Simulation summary

formula	symmetry	theory	result
KCmS4	P4/nbm, no. 125	r2SCAN	net moment 0.00 μB per formula unit
Ag4Ga3Al	C2/m, no. 12	r2SCAN	shear modulus 15.5 GPa; Young's modulus 44.0 GPa; Poisson ratio 0.42; density 8.20 g/cm³; hydrostatic bulk modulus 85.1 GPa; universal anisotropy index 6.5
K2YbHgF6	C2, no. 5	r2SCAN	states at the Fermi level 0.15 per eV per atom
La3SbPN	P2_1/m, no. 11	r²SCAN+rVV10	nearest neighbours (La–N) 2.24 Å; nearest neighbours (La–P) 2.86 Å; nearest neighbours (La–Sb) 3.23 Å
Cu3FeCmTi3O12	R-3	r²SCAN+U	effective density of valence states at 300 K 4.4e+19 per cm³; distance to the next valence band of its spin 0.00 eV; distance to the valence top of the other spin 0.32 eV
Cs2RbNp3O12	R-3m, no. 166	r2SCAN	mean Bader charge (Cs) 0.92 e; mean Bader charge (Rb) 0.89 e; mean Bader charge (Np) 2.96 e; mean Bader charge (O) -0.97 e
C11H12O3	P2_1, no. 4	r²SCAN+rVV10	energy above hull 202 meV/atom; cohesive energy 4.91 eV/atom; density 1.45 g/cm³
Y3PdGa3	C2/m, no. 12	r2SCAN	unscreened plasma energy of free electrons 2.60 eV; least unscreened plasma energy over polarisations 1.60 eV; lowest plasmon 13.40 eV; plasmonic quality −ε1/ε2 at 633 nm 0.22; sunlight absorbed by an opaque piece 46 %; daylight through a 10 nm film 37 %